Calculated properties

- tetragonal HfV<sub>2</sub>Ga<sub>4</sub> (I4/mmm): r²SCAN density 8.65 g/cm3, decomposition energy (negative if stable) -51 meV per atom, energy of cohesion 4.31 eV/atom, density of states at the Fermi level 0.17 per eV per atom
- tetragonal Ca<sub>7</sub>AgW<sub>8</sub>O<sub>32</sub> (P-4): r²SCAN+U+rVV10 density 6.45 g/cm3, decomposition energy (negative if stable) 22 meV per atom
- tetragonal Zn<sub>4</sub>CrON<sub>4</sub> (I-4): r²SCAN+rVV10 density 5.70 g/cm3, decomposition energy (negative if stable) 6 meV per atom, energy of cohesion 3.83 eV/atom
- tetragonal ordered CsI<sub>0.25</sub>Cl<sub>0.75</sub> (P4/mmm): r²SCAN+rVV10 density 4.25 g/cm3, decomposition energy (negative if stable) 26 meV per atom, energy of cohesion 3.24 eV/atom
- orthorhombic CsKAgNbS<sub>4</sub> (Fdd2): r²SCAN+rVV10 density 2.46 g/cm3, decomposition energy (negative if stable) 148 meV per atom, energy of cohesion 4.03 eV/atom
- coulsonite (FeV<sub>2</sub>O<sub>4</sub>): r²SCAN density 5.01 g/cm3 [expt.: density 4.89 g/cm³ (spinel, X-ray density)]
- La2CeThN4 (P2/m): r²SCAN density 8.27 g/cm3, decomposition energy (negative if stable) 3 meV per atom, energy of cohesion 6.28 eV/atom, density of states at the Fermi level 0.39 per eV per atom
- rhombohedral yttrium hypocarbide (R-3m): LDA density 4.85 g/cm3, decomposition energy (negative if stable) -56 meV per atom, density of states at the Fermi level 1.05 per eV per atom
- tetragonal AgCd<sub>2</sub>GaTe<sub>4</sub> (I-42m): r²SCAN+rVV10 density 5.86 g/cm3, decomposition energy (negative if stable) 6 meV per atom, energy of cohesion 2.76 eV/atom
- trigonal Y<sub>2</sub>MgHfTe<sub>6</sub> (P-31m): r²SCAN+rVV10 density 6.01 g/cm3, decomposition energy (negative if stable) 51 meV per atom, energy of cohesion 4.51 eV/atom
- CsThIr4Ge4 (P4/nmm): PBEsol density 11.21 g/cm3, decomposition energy (negative if stable) 27 meV per atom, density of states at the Fermi level 0.41 per eV per atom
- Pt2InGaAl (P3m1, #156): r²SCAN+rVV10 density 11.61 g/cm3, decomposition energy (negative if stable) 75 meV per atom, energy of cohesion 5.06 eV/atom, density of states at the Fermi level 0.18 per eV per atom